reaction Ru(acac)* + O* → Ru(CH3C(O)CHC(CH2)O)* + OH* on Ru(0001), acac: acetylacetonate; RPBE//rev-vdW-DF2 (remark: this method puts whole depositions too far uphill); reaction energy with each species adsorbed separately 0.78 eV
step in which adsorbed H2O and adsorbed F react to give adsorbed HF and adsorbed OH on Mo(321); rev-vdW-DF2 (remark: not checked against measurements); reaction energy with each species adsorbed separately 0.41 eV